Simulation summary

Formula & Space group & Theory & ΔH_mix relative to SrCa2NSb (P4/mmm) and SrBa2NSb (P4/mmm) [meV atom⁻¹] \\
\hline
orthorhombic BaCaNSbSr & Pmmm, orthorhombic & r²SCAN+D3(BJ)-ATM & 43.80 \\